Simulation summary

Compound & Space group & Method & Remark & Energy of mixing from Mg2Sc2Co and Mg2Sc2Ni in the I4/mmm structure [meV/atom] \\
\hline
Co1 Mg4 Ni1 Sc4 & Cmmm, No. 65 & PBEsol+SOC & doubtful: it includes the strain energy of another functional's geometry & 3.661 \\